r2SCAN predicts that CSi (F4̄3m) (in compression along [111], other stresses relaxed) has a lowest phonon frequency (over a small supercell's wavevectors without the translations, negative if imaginary, at 22% compressive strain) of 6.44 THz.